Within rev-vdW-DF2, Ir(CH2CHCH2)* on Al/Ir-terminated IrAl(110) precovered with 5.9 AlCl/nm² (surface cell area 1.02 nm²) (remark: an adsorbed state may be short-lived) is found to have a nearest-neighbour Ir_ads–Al_surf distance of 2.49 Å, a shortest bond from adsorbate Ir to surface Ir of 2.83 Å, a nearest-neighbour C_ads–Ir_surf distance of 2.22 Å, a maximum Ir-C bond length within the adsorbate of 2.18 Å, a maximum C-H bond length within the adsorbate of 1.10 Å and a max. C-C bond length (adsorbate) of 1.48 Å.
solid Mg(C13H19N2)2 (C13H19N2 has SMILES CC(C)N=c1cccccc1[N-]C(C)C) (molecular crystal, sp. gr. P21/c, Z(primitive) = 4) was studied in r2SCAN-D4//rev-vdW-DF2 (remark: the same calculation in rev-vdW-DF2 missed its lab check on differences between like compounds), where its sublimation energy excluding zero-point and thermal contributions equals 153.2 kJ/mol, its heat of sublimation at 298 K (approximated as static energy − 2RT) equals 148.3 kJ/mol and its D4 term of the sublimation energy excluding zero-point and thermal effects equals 104.8 kJ/mol.
Within HSE06, Cu_Si in 3C-SiC in #216 (3C polytype, charge +1, spin 1, about C3v symmetry, nucleus: C with 3 Si at 1.87 to 1.89 Å and 1 Cu at 2.00 Å, 2.0 Å from the atom with the most spin, mean of 3 alike) is found to have a smallest-magnitude principal component of the carbon-13 HFC tensor of 6.51 MHz, an intermediate-magnitude principal value of the ¹³C hyperfine tensor of 9.95 MHz, a largest-magnitude principal value of the ¹³C hyperfine tensor of 61.1 MHz and a part of the ¹³C hyperfine constant a_iso due to core-electron spin polarization of -21.7 MHz.
An O atom (bonded to 2 In and 1 Ga at 1.83 to 2.11 Å) in amorphous In-Ga-Zn oxide (In:Ga:Zn = 1:4:1) (defect-free, quenched sample 6) was studied in HSE06 on r2SCAN geometries (remark: such values missed their lab check; a learned potential made the glass), where its NQCC C_Q for ¹⁷O equals 4.92 MHz.
the reaction Si2H6* → 2 SiH3* on Si-terminated C54-TiSi2(111) precovered with 3.9 (Cp) per nm² (surface cell area 1.82 nm²) was studied in harmonic transition-state theory on r2SCAN+rVV10//rev-vdW-DF2 (remark: the same calculation in rev-vdW-DF2 missed its lab check on clean surfaces' barriers; the layer has a lower arrangement that the search missed), where its log10(kf/s⁻¹) at 200 °C equals -2.8, its log10(kf/s⁻¹) at 300 °C equals -0.6, its log10(kf/s⁻¹) at 400 °C equals 1.0 and its log10 of the probability of reaction per impinging gas molecule at 300 °C, provided the layer does not block it equals -13.2.
Mn(C2O4)(OH)(H2O)3⁻ (aq) (octahedral, sextet, ligand bound by 2 carboxyl O; ligand, in any protonation state: oxalate) was studied in B3LYP-D4/C-PCM with 12 explicit outer waters, where its ⟨r(Mn–O_carboxyl)⟩ equals 2.213 Å, its average Mn–OH bond length equals 2.108 Å, its mean manganese–oxygen distance for inner-sphere water ligands equals 2.272 Å, its number of solute–H···OH₂ hydrogen bonds to the outer waters equals 6 and its number of H-bonds accepted from outer-shell waters equals 8.
Within r2SCAN, a Zn atom (bonded to 4 O; 3.19 Å from the defect) at interstitial H (charge -1; as H on metal; nearest metals Ga at 1.7 Å, In at 1.9 Å, In at 2.3 Å, Zn at 3.2 Å and Ga at 3.5 Å) in non-crystalline In–Ga–Zn oxide with [In]:[Ga]:[Zn] = 3:1:2 (remark: such values missed their lab check; a learned potential made the glass; usually not the lowest form at this charge) is found to have a ⁶⁷Zn C_Q of 16.8 MHz and an EFG asymmetry parameter η of 0.38.
The F_O–Mg_Ti pair in rutile TiO2 (charge -1, atom: Mg with 1 F at 2.01 Å and 5 O at 2.02 to 2.04 Å, part of the defect) was studied in PBEsol ΔSCF on r2SCAN geometries (remark: such values missed their lab check, which had only other elements; the frozen core may make Mg's shifts 10 to 20% too large), where its Mg 2p BE shift referenced to the magnesium-on-titanium defect with charge -2 equals 0.16 eV.